Calculated properties

At the SevenNet-0 (machine-learned potential) level, As2Ga2NbTi [P4mm] (with the lattice vectors of TiNbSi2As2) shows a lowest zone-centre optic mode frequency (negative when imaginary) of 81.71 cm-1.